[r2SCAN] Ca6As2ON (P4/mmm, no. 123): ε″ (interband, 3 eV) = 3.8, ε″ (interband, 5 eV) = 9.7
[r2SCAN] Sr5Pd2In (I4/mcm, no. 140): Pd–Pd nearest-neighbor distance = 2.82 Å, closest Sr–Pd contact distance = 3.23 Å, closest Sr–In contact distance = 3.57 Å
[r2SCAN] Hf4C2SeS (P-6m2, no. 187): closest Hf–C contact distance = 2.30 Å, closest Hf–S contact distance = 2.67 Å, closest Hf–Se contact distance = 2.76 Å
[r2SCAN] Zr3Ge (P42/n, no. 86): number of 4d electrons per zirconium atom in filled states = 3.1, occupied Zr 4d band center relative to the Fermi level = -1.37 eV, number of 4s electrons per germanium atom in filled states = 1.3, occupied Ge 4s band center relative to the Fermi level = -8.86 eV, number of 4p electrons per germanium atom in filled states = 3.1, occupied Ge 4p band center relative to the Fermi level = -2.74 eV
[r2SCAN] LaCu3Ge (Cmcm, no. 63): ρλ figure of merit along the worst transport axis = 23.2 ×10⁻¹⁶ Ω m²
[HSE06] Co2Mn3Sn(PO4)6 (P1, no. 1): calculated E_gap = 1.95 eV
[HSE06] RbAcPd6O8 (Pm-3, no. 200): calculated E_gap = 0.36 eV
[r2SCAN] YFe2Co9 (P4/mbm, no. 127): mean Bader charge on yttrium atoms = 1.70 e, mean Bader charge on iron atoms = 0.31 e, mean Bader charge on cobalt atoms = -0.26 e